First-principles data

- MoPt5Cu4 (P4/mmm), -1% biaxial strain in the (001) plane: EAM (force field) volume 13.4 A^3/atom
- Al1 In1 P1 Sb1 (P21/m, No. 11), (001) plane strained biaxially by +2%, remaining dimensions unchanged: r2SCAN electronic DOS in a window of about ±0.2 eV centered on the Fermi energy 0.295 states/eV per atom, strain energy per atom 7.172 meV per atom, mean in-plane stress σ∥ (positive = tensile) 2.374 GPa